## hafnium(III) nitride (Fm-3m, no. 225), In solute, rich limits from the elemental reference phases or the onset of spontaneous vacancy formation, neglecting secondary compound phases
RPBE on r²SCAN geometries results
remark: the same calculation in r2SCAN missed its lab check
activation energy for Hf-vacancy-mediated diffusion at equilibrium under Hf-rich conditions, referenced to the most stable site: 4.86 eV
Q (V_N mechanism, equilibrium, Hf-rich, from the most stable site): 5.53 eV
Q (V_Hf mechanism, equilibrium, N-rich, from the most stable site): 4.09 eV
activation energy for N-vacancy-mediated diffusion at equilibrium under N-rich conditions, referenced to the most stable site: 7.83 eV

## hafnium diboride (P6/mmm, no. 191), Sn solute, rich limits from the elemental reference phases or the onset of spontaneous vacancy formation, neglecting secondary compound phases
PBEsol on r²SCAN geometries results
remark: the same calculation in r2SCAN missed its lab check; may not be converged with the cell's size; this route is in doubt
activation energy for Hf-vacancy-mediated diffusion at equilibrium under Hf-rich conditions, referenced to the most stable site: 11.09 eV
Q (V_Hf mechanism, equilibrium, B-rich, from the most stable site): 7.10 eV